{"compound": "Li5C3S2", "space_group": "P-3m1", "method": "DFT-PBE", "shear modulus [GPa]": 22, "Young's modulus [GPa]": 55}
{"compound": "TaNbSi", "space_group": "Pnma", "method": "DFT-PBE", "formation energy [eV/atom]": -0.6}